DFT results

Ni2Cu4SnSb7 [Pm] | GGA-PBEsol | density of states within about 0.4 eV of the Fermi level: 0.439 states/eV per atom
Sr4Ni4SbAs3N2 [P1] | r²SCAN | density of states within about 0.4 eV of the Fermi level: 0.577 states/eV per atom | energy of mixing from Sr2Ni2As2N and Sr2Ni2Sb2N in the C2/m structure: 11.83 meV/atom